Computed values

When a Mo atom (in F5Mo; bonded to 5 F, and to 2 O of the surface) of the adsorbed product of the step MoF6 → MoF5* + F* on clean monoclinic HfO2(-111) surface (coverage 0.76 per nm²) is calculated with r2SCAN+rVV10 (remark: the product may have lower forms), the length of the shortest molybdenum–fluorine bond is 1.84 Å, the distance from Mo to its farthest bonded F neighbor is 2.09 Å, the d_min(Mo_ads–O_surf) is 1.65 Å, the Mo-O bond length to surface (max) is 2.27 Å and the vertical position with respect to the top non-H surface atom prior to adsorption is 1.6 Å.